DFT results

According to DD-PBE0 on r2SCAN geometries, an extra Ir atom in amorphous MgSiO3 (charge +3, Fermi level at mid-gap, mean over cells' lowest sites) (remark: not checked against measurements; a learned potential made the glass) has a solution energy (against a free Ir atom) of -1.82 eV.
At the HSE06 level, the point defect Os_In in cubic indium oxide (charge +3, spin 1, on the In site with 6 O at a mean 2.19 Å, about C2 symmetry, nucleus: In with 6 O at 2.08 to 2.43 Å, 3.43 Å from the atom with the most spin, mean of 2 alike) (remark: the isotropic part lacks core polarization) shows a principal ¹¹⁵In hyperfine value (smallest in size) of 25.5 MHz, a principal ¹¹⁵In hyperfine value (middle in size) of 25.9 MHz and a principal ¹¹⁵In hyperfine value (largest in size) of 30.3 MHz.